Calculated properties

[HSE06] wurtzite AlN, Y at the Al position paired with a H interstitial, charge 0, spin 1/2, about Cs symmetry, nucleus: N with 3 Al at 1.87 Å and 1 Y at 2.22 Å, 2.28 Å from the atom with the most spin (remark: this charge is never the stable one): smallest-magnitude principal value of the ¹⁴N hyperfine tensor = 3.28 MHz, intermediate-magnitude principal value of the ¹⁴N hyperfine tensor = 3.28 MHz, principal ¹⁴N hyperfine coupling constant of largest magnitude = 10.5 MHz, core-polarization contribution to the ¹⁴N isotropic hyperfine coupling constant = -2.09 MHz